Ti(NH2)Cp2 adsorbed on N/Ti-terminated TiN(100) / rev-vdW-DF2 / net Bader charge of the adsorbate -0.41 e / adsorption-induced work function change at a coverage of one adsorbate per 1.34 nm² -0.07 eV / highest harmonic vibrational frequency of the adsorbate 3426 cm^-1
SiMe3Cl adsorbed on bare GaSb(110), coverage 0.63 per nm², intact / r2SCAN+rVV10 / net Bader charge of the adsorbate 0.00 e / vacuum-level change caused by the adsorbate -0.69 eV